Computed values

1. ferroelectric orthorhombic hafnium dioxide, complex formed by the O vacancy and a Zr dopant on a Hf site, charge +1, spin 1/2, on the O site with 3 Hf at a mean 2.10 Å, about C1 symmetry, nucleus: Hf with 6 O at 2.03 to 2.18 Å, 3.88 Å from the atom with the most spin: PBEsol on HSE06 geometries (remark: the electron may be partly the host's own) ∫(ρ↑ − ρ↓) dV over the atom's Voronoi cell 0.179 electrons
2. 4H-carborundum, complex formed by a Ge dopant on a Si site and a B dopant on a C site, 4H polytype, charge +1, spin 1, on the hexagonal site of Si and the quasi-cubic site of C, about C1 symmetry, nucleus: Si with 3 C at 1.87 to 1.89 Å and 1 B at 1.99 Å, 1.99 Å from the atom with the most spin: DD-PBE0 on HSE06 geometries (remark: the ground state is unsure) ∫(ρ↑ − ρ↓) dV over the atom's Voronoi cell 0.079 electrons
3. ordered Hf₀.₅Zr₀.₅O₂ (space group Pc), complex formed by interstitial H and a Ta dopant on a Hf site, polar orthorhombic phase, Hf and Zr in alternate (001) planes, charge +1, spin 1/2, about C1 symmetry, nucleus: Ta with 7 O at 2.01 to 2.31 Å, part of the defect and with the most spin: DD-PBE0 on HSE06 geometries (remark: this charge is never the stable one) ∫(ρ↑ − ρ↓) dV over the atom's Voronoi cell 0.666 electrons
4. elemental silicon, complex formed by interstitial Cr and substitutional Au, charge 0, spin 3/2, about C3v symmetry, nucleus: Cr with 9 Si at 2.51 to 2.75 Å and 1 Au at 2.61 Å, part of the defect and with the most spin: HSE06 (remark: may be spin-contaminated; sensitive to the k-mesh) ∫(ρ↑ − ρ↓) dV over the atom's Voronoi cell 3.735 electrons, s-orbital spin population in the atom's PAW sphere 0.042 electrons, Np↑ − Np↓ in the atom's PAW sphere 0.037 electrons, d-orbital spin population in the atom's PAW sphere 3.490 electrons